{"compound": "Sr2Ca4SeTe5", "space_group": "C2/m, monoclinic", "method": "revPBE0", "remark": "doubtful: it includes the strain energy of another functional's geometry", "enthalpy of mixing ΔH_mix from the C2/m end members Sr6SeTe5 and Ca6SeTe5 [meV per atom]": 8.413}